First-principles data

| Crystal | Symmetry | Case | Functional | Result |
|---|---|---|---|---|
| A15 Mo3Ge | Pm-3n | Y_{Mo} center, 1 of 24 replaced | DFT (r2SCAN) | density of states within about 0.4 eV of the Fermi energy 0.478 states/eV per atom |
| tantalum tungsten sulfide TaW3S8 | Imm2 | As_{S} center (site 4 of 4), 1 of 16 replaced | DFT (LDA) | density of states within about 0.4 eV of the Fermi energy 0.288 states/eV per atom |
| ordered Sn0.5Ge0.5 | P-4m2 | Si_{Sn} center (site 1 of 2), 1 of 16 replaced | LAK | density of states within about 0.4 eV of the Fermi energy 0.066 states/eV per atom |
| intermetallic V13W3 | Amm2 | Mo_{W} center (next to 12 V and 2 W), 1 of 6 replaced | hybrid DFT (HSE06) | density of states within about 0.4 eV of the Fermi energy 1.121 states/eV per atom |
| Ca2Pt3Zn | R-3m | neutral Ca vacancy, 24-atom cell | DFT (r2SCAN) | density of states within about 0.4 eV of the Fermi energy 0.382 states/eV per atom |
| intermetallic V3Al | Pm-3n | - | MS0 | density of states within about 0.4 eV of the Fermi energy 1.207 states/eV per atom; spin polarisation in the vicinity of the Fermi level -10.93 %; highest spin moment of any atom 0.422 μ_B |
| zirconium niobium nitride Zr4NbN5 | R-3m | - | WC | density of states within about 0.4 eV of the Fermi energy 0.339 states/eV per atom |
| SnWS2Se2 | - | freestanding sheet | DFT (r2SCAN) | density of states within about 0.4 eV of the Fermi energy 0.331 states/eV per atom |
| hafnium titanium chromium carbide Hf4TiCrC4 | C2/m | N_{i}⁰ center, supercell of 30 atoms | hybrid DFT (HSE06) | density of states within about 0.4 eV of the Fermi energy 0.276 states/eV per atom |
| intermetallic Mg2RuPt9 | P4/mmm | Au_{Pt} center (site 3 of 4), 1 of 18 replaced | DFT (PBEsol) | density of states within about 0.4 eV of the Fermi energy 0.947 states/eV per atom |
| strontium hafnium nitride SrHf3N4 | P6_3/mmc | Sr_{i}⁰ center, supercell of 48 atoms | DFT (r2SCAN) | density of states within about 0.4 eV of the Fermi energy 0.214 states/eV per atom |
| calcium zirconium nitride CaZr3N4 | P6_3/mmc | Vac_{Ca}⁰ center, supercell of 48 atoms | r2SCAN+SOC | density of states within about 0.4 eV of the Fermi energy 0.213 states/eV per atom |